formula & symmetry & system & theory & remark & result \\
\hline
low-density a-InGaZnO$_4$ model with ρ = 5.53 g·cm⁻³ & - & hydroxyl's O at interstitial H (charge +1) & HSE06 ΔSCF on r2SCAN geometries & a learned potential made the glass; without the cell's charged background, about 0.2 eV higher per unit of positive charge; some sites aren't minima in HSE06; some sites include a lasting rearrangement of the glass & core-level O 1s binding-energy shift (relative to its element's mean in the defect-free film, mean over 32 sites) 1.61 eV; core-level O 1s binding-energy shift (relative to its element's mean in the defect-free film, lowest of 32 sites) 0.58 eV; core-level O 1s binding-energy shift (relative to its element's mean in the defect-free film, highest of 32 sites) 2.64 eV; core-level O 1s binding-energy shift (relative to its element's mean in the defect-free film, mean over the 5 sites where it's bonded to 1 Ga and 2 Zn) 2.19 eV; core-level O 1s binding-energy shift (relative to its element's mean in the defect-free film, mean over the 4 sites where it's bonded to 2 In) 1.30 eV; core-level O 1s binding-energy shift (relative to its element's mean in the defect-free film, mean over the 5 sites where it's bonded to 2 In and 1 Zn) 1.41 eV \\
Ru & P63/mmc & free-standing 0.7 nm thick (10-10) film, 6 atomic layers, both faces Ru-terminated and cut 0.78 Å above the next layer, 300 K, current along [1-210] & PBEsol + non-self-consistent spin-orbit coupling on rescaled r2SCAN geometries & not checked against measurements; functionals differ widely on its moments & ballistic conductance per width (Fermi level shifted by -0.2 eV) 14.3 G₀/nm; ballistic conductance per width (Fermi level shifted by -0.1 eV) 15.7 G₀/nm; ballistic conductance per width (Fermi level shifted by +0.1 eV) 14.4 G₀/nm; ballistic conductance per width (Fermi level shifted by +0.2 eV) 13.7 G₀/nm \\